Simulation summary

AlB3N2P2 [Cm], (010) surface, 7.6 Å film; r²SCAN; E_vac − E_CBM: 3.92 eV
AIS(0 1 0) surface [Pna21, #33], film thickness 8.2 Å; WC; E_vac − E_CBM: 4.65 eV
MgTe [Fm-3m], (001) surface, 9.0 Å film; DFT-LDA; E_vac − E_CBM: 4.84 eV
CdZnS2 [P63mc], (10-10) surface, 3.5 Å film; HSE; E_vac − E_CBM: 3.29 eV
W2Se3Te [C2/m, #12], sheet, 1 monolayer; r2SCAN+D3(BJ) (remark: doubtful); E_vac − E_CBM: 3.38 eV
GaAl4P5(1 0 0) surface [Imm2, #44], film thickness 3.9 Å; GGA-PBE; E_vac − E_CBM: 3.72 eV
CdInAlS4 [R3m, #160], sheet, 1 monolayer; DFT-LDA (remark: doubtful); E_vac − E_CBM: 4.70 eV
NaYbS2(11-20) surface [R-3m, #166], film thickness 3.9 Å; r²SCAN (remark: 4f levels left out); E_vac − E_CBM: 2.37 eV